Calculated properties

When the reaction B-N + CH3OH → B-OCH3 + H-N of one molecule with one B-N bond in amorphous SiBCN network in which 8% of the atoms are hydrogen (simulation cell Si$_{28}$B$_{24}$N$_{54}$C$_8$H$_{10}$) (at one 1.44 Å bond picked as typical, with the attacked B bonded to 2 N and 1 C, and the leaving N to 2 B and 1 Si at angles of 117° and 121° to the bond, in the product) is calculated with r2SCAN+rVV10 (remark: the glass is a bond-switching model; the attacked bond doesn't fully break), the interatomic distance from the attacked B center to the leaving-group N is 1.71 Å, the B–O distance (attacked atom to the molecule's O) is 1.44 Å, the distance of the transferred hydrogen atom from the molecule's oxygen atom is 3.33 Å and the separation between the departing nitrogen and the hydrogen being transferred is 1.04 Å.
We ran ωB97M-V//ωB97X-D3(BJ) on the gas-phase dissociation Si(NMe2)2⁺ → Si(NMe2) + NMe2⁺ (rearranged) (remark: not checked against measurements) and found that its fragmentation energy at 0 K is 1.80 eV.
We ran PBEsol on rescaled r2SCAN geometries (VASP) on Cl on Se's site at the I2 stacking fault on (0001) in CdSe (cadmium selenide) (P6$_3$mc, no. 186) (in the q = +1 charge state) (remark: not checked against measurements; uncertain by about 0.01 eV from the potential step across the fault) and found that its dopant segregation energy at the site closest to the fault plane, taken from the side of the polar fault with the lower dopant energy, negative values meaning segregation is favored is 0.032 eV and its minimum segregation energy over sites near the planar fault, for the side of the polar fault on which the defect has the lower energy, negative if bound to the fault is 0.003 eV.
When F on O's site next to Sn on Si's site in α-quartz SiO2 (P3221) (net spin 1 μB at charge 0 and 0 μB at charge -1, in a metastable form at charge 0) is calculated with HISS (remark: it has rearranged away from the named sites; such values missed their lab check), the ΔE$_{rel}$ at q = 0, initial geometry q = -1 is 1.47 eV and the ΔE$_{rel}$ at q = -1, initial geometry q = 0 is 1.68 eV.
When a free-standing 0.75 nm diameter [10-10] nanowire of intermetallic Pt$_2$Al$_3$ (P-3m1, no. 164) (20-atom Al$_{12}$Pt$_8$ repeat unit) is calculated with r2SCAN (remark: partly reconstructed from the ideal cut; a lower structure may have been missed), the mean relative bond-length change Δd/d$_0$ on relaxing the ideal bulk-truncated structure is 7.6 % and the greatest width of the nanowire between atomic centres is 7.5 Å.
We ran HSE06 on Cu on Ga's site next to interstitial H in zinc-blende GaAs (F-43m) (net spin 1 μB at charge 0 and 0 μB at charge -1) and found that its acceptor ionization energy (0/-1) is 0.19 eV and its (0/-1) thermodynamic transition level below the conduction band edge is 1.16 eV.
When the C$_{Si}$-Hf$_{Si}$ associate in beta-Si$_3$N$_4$ (charge -2, atom: Hf with 5 N at 2.02 to 2.29 Å, part of the defect) is calculated with r2SCAN ΔSCF (remark: such values missed their lab check, which had only other elements; the frozen core may make Hf's shifts 10 to 20% too large), the Hf 4f BE shift referenced to the hafnium-on-silicon defect with charge 0 is -0.18 eV, the initial-state Hf 4f binding-energy shift with respect to the Hf_Si defect with charge 0 is -0.03 eV and the core-hole screening contribution to the Hf 4f binding-energy shift with respect to substitutional Hf_Si with charge 0 is -0.15 eV.
When interstitial H near the interface of HfO2 on Ge(001) (7.0 Å into the Ge from interface 1, the upper (001) face of Ge against HfO2, bonded to 2 Ge at charge +1, bonded to 1 Ge at charge -1) is calculated with r2SCAN (remark: one site in one model; one charge is only metastable; the same calculation in HSE06 missed its lab check), the +1/0 CTL with respect to the VBM of Ge is 0.27 eV.
We ran r2SCAN ΔSCF on r2SCAN+rVV10 geometries on a C atom (bonded to 2 H, N and C, and to Mo of the surface) of intact adsorbed Hf(NEt2)4 on bare Mo(110) (coverage 0.65 per nm²) (remark: not checked against measurements) and found that its core-level C 1s binding-energy shift (relative to C bonded to 2 H, N and C in gaseous Hf(NEt2)4, a mean over 8 such atoms, after adding the adsorbate-free surface's work function) is -0.51 eV, its initial-state part of the C 1s shift (relative to C bonded to 2 H, N and C in gaseous Hf(NEt2)4, a mean over 8 such atoms, after adding the adsorbate-free surface's work function) is 2.04 eV and its final-state (screening) part of the C 1s shift (relative to C bonded to 2 H, N and C in gaseous Hf(NEt2)4, a mean over 8 such atoms, after adding the adsorbate-free surface's work function) is -2.55 eV.
We ran r2SCAN+rVV10 on an isolated slab with 6 metal-atom layers built from bulk P21/c Hf$_{0.5}$Zr$_{0.5}$O$_2$ in the (-111) orientation (Hf and Zr in alternate planes, with 2 H2O taken up on each face, doped with 2 N for O and 1 O vacancy per 44 Å² cell, dopants in the second cation layer at the face with the higher vacuum level before doping) (remark: not checked against measurements; sensitive to the arrangement of H) and found that its Δ(ΔE$_{vac}$) on doping (higher minus lower vacuum-level face of the undoped film) is 0.21 eV.
We ran transition-state theory with Eckart tunneling on r2SCAN-D4//ωB97X-D3(BJ) on the homogeneous gas reaction in which RhF$_6$ and SiCl$_4$ swap ligands to yield RhClF$_5$ and SiCl$_3$F (remark: not checked against measurements; in ωB97M-V at 300 °C it's limited by collisions, so only an upper bound; overstated, as the saddle lies below the reactants; a second search found a slower path, over a saddle) and found that its decadic logarithm of the reaction rate constant in cm³ per molecule per second at 100 °C in the high-pressure limit is -17.4, its decadic logarithm of the reaction rate constant in cm³ per molecule per second at 200 °C in the high-pressure limit is -16.6, its decadic logarithm of the reaction rate constant in cm³ per molecule per second at 300 °C in the high-pressure limit is -16.1 and its decadic logarithm of the reaction rate constant in cm³ per molecule per second at 400 °C in the high-pressure limit is -15.7.
We ran rev-vdW-DF2 on the band of the Ru-O stretch of OH bonded to Hf and Ru (mixed with the bend of OH bonded to Hf and Ru; one mode per cell) at the reacting site after the step O-H* + Ru(EtCp)(dmpd) → O-Ru(EtCp)* + Hdmpd (dmpd = 2,4-dimethylpentadienyl) on hydroxylated monoclinic HfO2(-111), with 2.3 terminal OH and 2.3 bridging OH per nm² (1.3 nm² cell) (remark: not checked against measurements; the product may have lower forms; less sure, as it couples to atoms that were held) and found that its IR intensity per cell with the field normal to the surface is 7.4 km/mol.